Simulation summary

According to PBE+SOC, Ge5Si2C [P3m1] (remark: doubtful: it includes the strain energy of another functional's geometry) has a formation energy of 0.35 eV/atom. According to MACE-MPA-0 (machine-learned potential), ordered Ba0.5Sr0.5HfO3 [Amm2] (remark: without LO-TO splitting) has a highest zone-center phonon of 705 cm-1. At the GGA-PBE level, Ru2GeSi [P4/mmm] shows a volume of 13.3 Å³/atom. At the PBE+SOC level, a 2D slab of InSbSTe2 (on the lattice of BiSbSTe2) shows a calculated smallest direct gap of 0.691 eV. According to GGA-PBE, PdNiGe (palladium nickel germanide) [Amm2] has a density of states within about 0.2 eV of the Fermi level of 0.280 states/eV per atom. At the PBE+D3(BJ) level, Hf2ZrS6 (hafnium zirconium sulfide) [C2/m] (+0.5% biaxial strain in the (001) plane) shows a longest distance from Hf to its first shell of neighbours of 2.541 Å and a strain normal to the (001) plane of -0.194 %. According to GGA-PBE, CoMo3 [Immm] (remark: not the ground state) has a magnetic moment of 0.00 μB/atom. At the GGA-PBEsol level, ordered CdHf0.5Zr0.5O3 [P4/mmm] shows a volume of 13.5 Å³/atom. According to GGA-PBEsol, Ga4Sn3Pb [I-42m] has a volume of 23.2 Å³/atom. At the PET-OMat-S (machine-learned potential) level, Ga2AlSb3 (gallium aluminum antimonide) [C2/m] (+2% biaxial strain in the (001) plane) shows a volume of 24.4 Å³/atom. According to DFT-LDA, TaRe [Cmmm] (+1% uniaxial strain along [010], other dimensions held) has a lowest optical phonon at the zone centre (negative if imaginary) of 140.5 cm⁻¹. At the GGA-PBE level, rubidium auride [Pm-3m] shows a calculated band gap of 0.25 eV. According to DFT-LDA, RuNiSi2 (ruthenium nickel silicide) [P21] has a shear modulus (Hill average) of 106.7 GPa, a Young's modulus (Hill average) of 279.1 GPa, a Poisson's ratio (Hill average) of 0.307, a longitudinal speed of sound in a polycrystal of 7.101 km/s, a transverse speed of sound in a polycrystal of 3.746 km/s and an elastic Debye temperature of 547.9 K. At the r²SCAN level, YSc2GaN4 (yttrium scandium gallium nitride) [I4/mmm] shows a hole mass (harmonic mean over directions) of 0.426 m_e. According to HSE06@PBE, AgTlI2 (silver thallium iodide) [I4/mcm] (+1% biaxial strain in the (001) plane) has a calculated band gap of 1.79 eV. At the revPBE level, Sr2HfSnO6 (strontium hafnium tin oxide) [P4/mmm] (at 1.5 GPa) shows a calculated smallest direct gap of 2.880 eV. At the HSE06@PBE level, SnHfSi2O8 [Pmmm] (on the lattice of SnGeSi2O8) shows a calculated band gap of 3.93 eV. At the GGA-PBE level, Cu2InScO4 (copper indium scandium oxide) [P-3m1] shows a lattice constant a of 3.291 Å, a lattice constant c of 11.56 Å, a density of 5.372 g/cm³ and a mean distance to the nearest neighbour of 1.924 Å. At the GGA-PBEsol level, ordered CuS0.5Te0.5 [Cm] shows a formation energy of -0.10 eV/atom. At the GGA-PBE level, La2Y2N3F3 [Pm] (+0.8% uniaxial strain along [001]) shows an electron effective mass of 0.59 m_e. According to GGA-PBE, tantalum dioxyfluoride [P4/mmm] (-3.6% uniaxial strain along [001]) has a mean transverse strain of 0.146 %. According to GGA-PBEsol, intermetallic Pb3Sn [C2/m] has a calculated band gap of 0.00 eV. At the AM05 level, lanthanum vanadite [R-3c] shows a magnetic moment of 0.40 μB/atom. At the GFN1-xTB (tight binding) level, In3GaP3As [R3m] (-1% biaxial strain in the (0001) plane) shows an energy relative to the unstrained cell of 1.870 meV/atom and a mean in-plane stress, positive in tension of -1.174 GPa. At the CHGNet 0.3.0 (machine-learned potential) level, ordered Cd0.5Hg0.5Se0.5Te0.5 [R3m] (at 3 GPa) (remark: doubtful: it relaxed to a cell whose proportions differ from the given one's by over 8%) shows a volume of 30.6 Å³/atom. At the GGA-PBEsol level, Li4Fe4As3Bi [P4mm] shows a magnetic moment of 0.12 μB/atom. According to PBE+D3(BJ), ordered In0.5Ga0.5S0.5Se0.5 [R3m] (-1.5% uniaxial strain along [11-20]) (remark: without LO-TO splitting) has a highest zone-center phonon of 296 cm-1. According to WC, LiNbS3 (lithium niobium sulfide) [R-3] (-1.5% uniaxial strain along [1-100]) (remark: doubtful) has an electron effective mass of 0.84 m_e. As measured, ZnIn2Te4 (I-4) has a smallest direct gap of 1.87 eV (reflectivity). According to HSE, zinc indium telluride [I-4] has a calculated smallest direct gap of 1.640 eV. According to GGA-PBEsol, intermetallic PtAu [P-6m2] has a longitudinal speed of sound in a polycrystal of 3.851 km/s, a transverse speed of sound in a polycrystal of 1.673 km/s and an elastic Debye temperature of 223.3 K. At the MACE-MPA-0 (machine-learned potential) level, intermetallic AgCuHg [Imma] (remark: without LO-TO splitting) shows a highest zone-center phonon of 225 cm-1. According to DFT-LDA, Cu2SSe [P3m1] has a lattice constant a of 3.786 Å, a lattice constant c of 16.65 Å, a density of 5.742 g/cm³ and a mean distance to the nearest neighbour of 2.245 Å.